Computed values

| Crystal | Symmetry | Theory | Remark | Result | measured |
|---|---|---|---|---|---|
| diamond-cubic Ge | Fd3̄m, #227 | PBEsol | - | isotropic Poisson ratio (VRH) 0.218; Vickers hardness predicted by an empirical model 7.168 GPa; aggregate compressional wave velocity VP 5.012 km s⁻¹; vt (polycrystal) 3.008 km s⁻¹; elastic Debye temperature θD 348.4 K | Poisson's ratio 0.279, Vickers hardness 780 kgf/mm² (diamond), longitudinal speed of sound 5.41 km/s, transverse speed of sound 3.1 km/s (293 K), Debye temperature 370 K (diamond, 0 K) |
| ordered Si₀.₅Ge₂.₅C | P3m1, #156 | r2SCAN | doubtful: it includes the strain energy of another functional's geometry | E_f 1.02 eV per atom | - |